crystal; symmetry; case; method; remark; result
Si0.5Ge0.5(100) with the buckled-dimer p(2×2) reconstruction, originally bare, with an adsorbed H density of 4.9 atoms nm⁻²; -; removal of one surface atom as SiH4(g), 1.23 nm² slab cell; r2SCAN+rVV10; "not checked against measurements; an upper bound; one random arrangement of the alloy"; lowest-energy removal cost among the sites examined, any ligands taken off the surface 4.32 eV
bare (100)-oriented copper surface; -; ordered monolayer of C6H6O (R-OH → RO* + ½ H2, R = phenyl), 3.94 molecules per square nanometre, with 2 in the computational cell; rev-vdW-DF2; "this kind of calculation missed its lab check; such tilts were far too large"; mean chain tilt from the substrate normal 40.5 degrees
the aqueous cleavage of the Ge-O bond of Ge(OH)3-OSiH3 (a cluster model of SiGe's oxide) by HF2⁻; -; 4 further explicit waters, etchant at 1 mol/L, associative path; B3LYP-D4/C-PCM; this method missed its lab check; G(top) − G(bottom) at 25 °C for the two points that set the ωB97M-V barrier 37.2 kJ/mol
bare anatase TiO2(101); -; ordered monolayer of the phosphonic acid C6H6F9O3P (R-PO(OH)2 → RPO3H* + H*, R = 1H,1H,2H,2H-perfluorohexyl, H* on a surface anion), 2.58 molecules per nm², 1 per cell; rev-vdW-DF2; "this kind of calculation missed its lab check; such changes were mostly too negative"; ΔWF upon coating (vacuum-level offset, band bending not included) -0.02 eV
zinc-blende InP; F-43m; P on In's site next to P on In's site, charge 0, C1 symmetry, local vibrational mode: the 5th highest of 15 found about its light atoms; r2SCAN meta-GGA; "further local modes may be missing; may lie within the host's longitudinal optical band"; wave number within the harmonic approximation 357 cm^-1
near-interface V_N in a pseudomorphic Al0.25Ga0.75N/GaN(0001) heterostructure; -; 4.2 Å into the GaN from interface 1, the Ga face, (0001), of GaN against Al0.25Ga0.75N, total charge +1, reaction: the N vacancy + H2 → 2 H on its cations; r2SCAN meta-GGA; "one path at one site in one model; only H's modes are counted; not checked against measurements"; "zero-point energy correction to the forward activation energy, with hydrogen -0.096 eV; zero-point correction to the forward migration or reaction barrier for ²H -0.068 eV; change in reverse barrier height due to zero-point energy, H case -0.032 eV; ΔZPE of the reverse barrier with deuterium -0.023 eV; ZPE correction to the reaction energy (H) -0.064 eV; zero-point energy contribution to ΔE of reaction, with deuterium -0.045 eV"
bare Al(111); -; -; r2SCAN+rVV10; -; work function 4.13 eV
one H atom on free-standing monolayer h-BN, single B vacancy with 3 rim atoms replaced by O; -; where the atom lands; RPBE-D3(0) on r2SCAN+rVV10 geometries; -; total spin moment Ms 1 Bohr magnetons
CoAl; Pm-3m; decohesion between adjacent (211) planes, interlayer spacing 1.15 Å at the cut, mixed Co/Al termination on both faces; r2SCAN meta-GGA; alternating moments, which are left out, would lower it; "energy per unit area to pull the two half-crystals rigidly apart by 0.15 Å 0.168 J m-2; energy per unit area to pull the two half-crystals rigidly apart by 0.3 Å 0.573 J m-2; energy per unit area to pull the two half-crystals rigidly apart by 0.45 Å 1.108 J m-2; energy per unit area to pull the two half-crystals rigidly apart by 0.6 Å 1.693 J m-2; energy per unit area to pull the two half-crystals rigidly apart by 0.8 Å 2.470 J m-2; energy per unit area to pull the two half-crystals rigidly apart by 1.05 Å 3.343 J m-2"
one N atom replacing one O atom in amorphous Ga-Zn oxide (Ga:Zn atomic ratio 1:5); -; O site originally coordinated by four Zn atoms at 1.85, 1.94, 2.02 and 2.44 Å; HSE06 hybrid DFT; "a learned potential made the glass; not checked against measurements, and a related check on crystals missed; the RPA puts such levels lower in energy; one site in one model; includes a lasting rearrangement of the glass"; transition level (1−/1+) below Ec 0.80 eV
amorphous SiO2 with 4.1 OH per nm²; -; "C atom (bonded to 3 H and C; one of 8 alike) of intact adsorbed Hf(OiPr)4, coverage 0.34 per nm²"; r2SCAN+rVV10; "one small patch, and a learned potential made the glass; the surface is metastable, as it has a lower form; at best metastable, as a reacted form is lower"; "bond distance R(C–H) 1.09 angstrom; d(C–C) 1.52 angstrom; z coordinate relative to the highest non-hydrogen atom of the slab without adsorbate 2.4 angstrom"
WOF4_ad on the Si termination of tetragonal WSi2(112) already bearing W adatoms at an areal density of 18.5 nm⁻²; -; slab cell with a surface area of 1.24 nm²; RPBE//rev-vdW-DF2; "the same calculation in rev-vdW-DF2 missed its lab check on clean surfaces; an adsorbed state may be short-lived; it may split as it lands; the layer is metastable"; binding energy to the surface (negative if bound) -4.15 eV